First-principles data

At the DFT-PBEsol level, cubic Fe₄MgTi (space group F4̄3m) ([111] axis strained by +1%, remaining dimensions unchanged) (remark: doubtful) shows a density of states within about 0.2 eV of the Fermi level of 0.742 states/eV per atom, a spin polarisation near the Fermi level of 24.70 %, a largest spin moment on one atom of 1.575 μB, a magnetocrystalline anisotropy (positive for an easy axis) of -0.001 meV/atom, a magnetocrystalline anisotropy per volume (positive for an easy axis) of -0.013 MJ/m³ and an orbital moment of the most magnetic element of 0.036 μB.
According to SevenNet-0 (machine-learned potential), cubic H₆SnTi (space group Fm3̄m) has an energy of formation of 0.25 eV/atom.
At the rSCAN level, Mg3In2Ge3 (space group Immm) shows a density of states within about 0.2 eV of the Fermi level of 0.375 states/eV per atom.
According to DFT-r2SCAN, orthorhombic C₄Cr₂MoTa (space group Pmm2) (+0.75% axial strain in the [010] direction) has a density of states within about 0.2 eV of the Fermi level of 0.477 states/eV per atom, an energy relative to the unstrained cell of 1.150 meV/atom and a uniaxial stress, positive in tension of 5.359 GPa.